Computed values

| crystal | space group | system | method | remark | energy of substitution [eV] |
|---|---|---|---|---|---|
| ordered Y3Sc0.5In0.5N4 | #10 | phosphorus substitutional on nitrogen (site 3 of 4), substitution level 1/16 | DFT (PBEsol) | - | 1.94 |
| ordered MoS0.5Se1.5 | #25 | iron substitutional on molybdenum (site 3 of 4), substitution level 1/8 | r2SCAN+rVV10 | - | 2.82 |
| Ge3Si2Sn2 | #8 | phosphorus substitutional on silicon (site 2 of 4), substitution level 1/12 | HSE06 hybrid DFT | doubtful: it includes the strain energy of another functional's geometry | 0.25 |
| indium gallium aluminum arsenide (In2Ga3AlAs6) | #3 | magnesium substitutional on gallium (site 1 of 2), substitution level 1/6 | PET-OMat-S (machine-learned potential) | - | 0.06 |